Simulation summary

At the r2SCAN level, interstitial Ru (Ru_i) diffusion in Mo3Si (space group Pm-3n, no. 223) shows a Q_Bader(Ru), lowest-energy state of -1.64 e, a μ(Ru) in the lowest-energy state of 0 μ_B, a relaxation volume Ω_rel of the lowest-energy state of 22.4 Å³, a shortest Ru-Si distance in the lowest-energy state of 2.11 Å and a shortest Ru-Mo distance in the lowest-energy state of 2.44 Å. At the HSE06-D3(BJ)//r2SCAN+rVV10 level, the etch step (*Ge)SiCl3 + HF(g) → *GeH + SiCl3F(g) (HF breaking the last Si-Ge back bond) on Ge(111), with one H on each top Ge atom (1.25 nm² cell) (remark: not checked against measurements) shows a binding energy of the reactant to the surface (negative if bound) of -0.19 eV, a net energy change from isolated reactants to isolated products of -0.46 eV, an energy of reaction from infinitely separated reactants to surface-bound products prior to desorption of -0.80 eV and a desorption energy of the gas-phase product of 0.34 eV. At the r2SCAN+rVV10//rev-vdW-DF2 level, atomic Cl adsorbed on Si-terminated C54-TiSi2(111) precovered with 3.9 (Cp) per nm² (1.82 nm² cell) (remark: the same calculation in rev-vdW-DF2 missed its lab check on clean surfaces; the surface itself rearranges; the layer has a lower arrangement that the search missed) shows an adsorption energy, with more negative values meaning stronger binding of -3.33 eV. At the RPBE level, isolated Au(ads) on biaxially strained Ir(111) (ε = −3%, compressive) (remark: the same calculation in r2SCAN+rVV10 missed its lab check on metal adatoms) shows an Eb of the adatom relative to the free atom (negative = bound) of -2.297 eV. At the DD-r2SCAN level, Sb_Ga in zinc-blende GaAs (charge-state-specific ground-state geometry) shows a relaxation volume ΔV_rel of the +1 charge state, Fermi energy at the valence band edge of 18.3 Å³, a relaxation volume ΔV_rel of the +1 charge state, Fermi energy at the conduction band edge of 36.6 Å³, a dΔE_f/dε for (001) in-plane biaxial strain (positive in tension), q = +1, εF = 0 at the VBM of -98 meV/% and a strain sensitivity of the charged-state formation energy at the VBM, q = +1, uniaxial tensile stress along [110], signed per unit tensile strain of -48 meV/%. According to binary-encounter-Bethe (BEB) theory on G0W0 levels//ωB97X-D3(BJ), gaseous nOctSH (name: 1-octanethiol) (remark: not checked against measurements) has an ionization rate constant Kiz for Maxwellian electrons at Te = 2 eV of 6e-16 m³/s, an ionization rate constant Kiz for Maxwellian electrons at Te = 3 eV of 5.2e-15 m³/s, an ionization rate constant Kiz for Maxwellian electrons at Te = 5 eV of 3.6e-14 m³/s and an ionization rate constant Kiz for Maxwellian electrons at Te = 10 eV of 1.9e-13 m³/s. According to LDA, tetragonal (P42/nmc) Hf0.5Zr0.5O2 co-doped with 6.25 at.% Ga and 6.25 at.% P (cation basis) (cell and ions relaxed to zero stress, single Hf14Zr14Ga2P2O64 SQS cell) (remark: the same calculation in r2SCAN+rVV10 missed its lab check; the tetragonal cell is distorted, and is tetragonal only on average) has a relative energy with respect to the ferroelectric Pca2_1 phase of -92.6 meV per formula unit. At the LAK on r2SCAN geometries level, a Ga atom (bonded to 4 O; 2.61 Å from the defect) at an O vacancy (charge 0; the missing O was bonded to 2 In and 1 Ga; nearest metals In at 1.7 Å, In at 1.9 Å, Ga at 2.6 Å, Ga at 3.1 Å and Ga at 3.4 Å) in a-In–Ga–Zn–O with cation ratio In:Ga:Zn = 3:2:1 (remark: such values missed their lab check; a learned potential made the glass) shows a ⁷¹Ga QCC (C_Q) of 22.7 MHz. According to r2SCAN, an O atom (bonded to 3 In; to 4 In without the defect; 3.65 Å from the defect) at interstitial H (charge -1; as a hydroxyl; nearest metals In at 2.7 Å, In at 2.7 Å, In at 2.9 Å, In at 3.3 Å and In at 3.3 Å) in amorphous In-Zn-O with In:Zn = 5:1 (remark: not checked against measurements; a learned potential made the glass; metals trap two of the electrons, and in HSE06 such forms are almost never as stable as charge +1; includes a lasting rearrangement of the glass; without the cell's charged background, about 0.2 eV higher per unit of positive charge; with the core hole its sign may differ) has an initial-state O 1s core-level binding energy shift relative to the O average in the defect-free film of -0.43 eV and a defect-induced initial-state shift in the O 1s binding energy of the same atom of -0.28 eV. According to PBEsol on HSE06 geometries, Te_Si–F_i in diamond cubic Si (charge 0, spin 1/2, about C3v symmetry, nucleus: Si with 4 Si at 2.35 to 2.36 Å, 5.78 Å from the atom with the most spin, mean of 3 alike) (remark: the cell is far too small for this state; sensitive to the k-mesh; rough, as it's sensitive to the k-mesh; the isotropic part lacks core polarization) has a ²⁹Si isotropic hf coupling (Axx + Ayy + Azz)/3 of -25.2 MHz and an axial component b of the ²⁹Si hyperfine tensor (A∥ = a + 2b) of -0.25 MHz. According to HSE06, the Si vacancy near the interface of a SiO2 layer on 4H-SiC(11-20) (on the 4H-SiC side, 2.3 Å from interface 1, site with 4 C nearest neighbors) (remark: one site in one model; the defect moves or rebonds away from this site; a broken-symmetry spin state) has a net spin polarization N↑ − N↓ in charge state 0 of 0.00 μ_B, a d_min(C–C) across the vacancy, q = 0 of 1.53 Å and a largest local magnetic moment by Hirshfeld analysis, on C, charge state 0 of 0.45 μ_B. At the PBEsol on r2SCAN geometries level, Li migration by the interstitial mechanism in Ta (space group P42/mnm) (remark: the same calculation in r2SCAN missed its lab check) shows an E_saddle,max − E_sub of 2.29 eV.